formula  case  theory  remark  energy of the transition state less that on the clean surface, both relative to the gas [eV]
step (CH<sub>3</sub>)<sub>3</sub>CNH<sub>2</sub>* → CH<sub>3</sub>C(CH<sub>2</sub>)(CH<sub>3</sub>)NH<sub>2</sub>* + H* on DMBD-precovered Ru(0001) (1.3 DMBD/nm²)  1.59 nm² cell, dmbd: 2,3-dimethylbutadiene  rev-vdW-DF2  this method missed its lab check on clean surfaces' barriers; the clean surface's cell may differ in width  0.24